DFT results

At the PBE level, Mo2TiPtTe8 (Pmm2) shows a density of states within about 0.4 eV of the Fermi energy of 0.649 states/eV per atom.
According to PBE, Ga3PBiSb (Imm2) has an E_form of -0.11 eV/atom.